Q: What does r2SCAN give for Ti2Ni2InSb (titanium nickel indium antimonide) (I-42d) (at T = 600 K)?
A: The 50% thermal conductivity accumulation frequency is 69 1/cm and the 90% thermal conductivity accumulation frequency is 112 1/cm.

Q: What does r2SCAN+rVV10 give for Ga2MgTe2Se2 (P1) (at T = 600 K)?
A: The 50% thermal conductivity accumulation frequency is 33 1/cm and the 90% thermal conductivity accumulation frequency is 75 1/cm.

Task: estimate the r2SCAN+rVV10 result for MgCr2Te4 (magnesium chromium telluride) (Fd-3m) (at T = 300 K).
Answer: 50% thermal conductivity accumulation frequency 38 1/cm and 90% thermal conductivity accumulation frequency 79 1/cm

Q: What does r2SCAN give for Mg5Se4S (Immm) (at T = 300 K)?
A: The 50% thermal conductivity accumulation frequency is 45 1/cm and the 90% thermal conductivity accumulation frequency is 127 1/cm.

Q: What does r2SCAN give for La3(TeO6)(BO3) (P63) (at 600 K)?
A: The 50% thermal conductivity accumulation frequency is 45 1/cm and the 90% thermal conductivity accumulation frequency is 173 1/cm.

Task: estimate the r2SCAN result for InAl3As4 (indium aluminum arsenide) (P-43m) (at T = 600 K).
Answer: 50% thermal conductivity accumulation frequency 55 1/cm and 90% thermal conductivity accumulation frequency 123 1/cm

Task: estimate the r2SCAN+U result for Fe2O5Te (P21/c) (at T = 300 K).
Answer: 50% thermal conductivity accumulation frequency 52 1/cm and 90% thermal conductivity accumulation frequency 144 1/cm

Task: estimate the r2SCAN+rVV10 result for Ga2Ca2O2Se3 (P-3m1) (at T = 600 K).
Answer: 50% thermal conductivity accumulation frequency 54 1/cm and 90% thermal conductivity accumulation frequency 123 1/cm

Task: estimate the r2SCAN+rVV10 result for skippenite (Bi2TeSe2) (at T = 600 K).
Answer: 50% thermal conductivity accumulation frequency 27 1/cm and 90% thermal conductivity accumulation frequency 85 1/cm

Q: What does r2SCAN give for aluminum fluoride oxide (AlOF) (Pnma) (at T = 300 K)?
A: The 50% thermal conductivity accumulation frequency is 93 1/cm and the 90% thermal conductivity accumulation frequency is 405 1/cm.

Task: estimate the r2SCAN+rVV10 result for BaSrMnS3 (barium strontium manganese sulfide) (Pnma) (at T = 300 K).
Answer: 50% thermal conductivity accumulation frequency 48 1/cm and 90% thermal conductivity accumulation frequency 116 1/cm

Task: estimate the r2SCAN result for Al2Ga2Sb2O9 (Pbam) (at T = 600 K).
Answer: 50% thermal conductivity accumulation frequency 62 1/cm and 90% thermal conductivity accumulation frequency 442 1/cm